Simulation summary

- the reaction Si2H6* → 2 SiH3* on Mo(110) precovered with 8.9 Cl per nm², 1.12 nm² cell: optB88-vdW//rev-vdW-DF2 (remark: the same calculation in rev-vdW-DF2 missed its lab check on clean surfaces' barriers; the layer rearranges into a higher form than its reference, and a lower one may exist; only an estimate, as no saddle converged) transition-state energy relative to the separately adsorbed products 0.75 eV, transition-state energy relative to the gas-phase reactant 1.28 eV
- surface step NH₃* + Cl* → NH₂* + HCl* on an Rh(111) slab carrying 4.0 preadsorbed Cl atoms per nm², surface cell area 1.01 nm²: r2SCAN+rVV10//rev-vdW-DF2 (remark: the same calculation in rev-vdW-DF2 missed its lab check on clean surfaces' barriers; an adsorbed state may be short-lived; only an estimate, as no saddle converged; the slab's lower magnetic state isn't used) transition-state energy relative to the separately adsorbed products 0.22 eV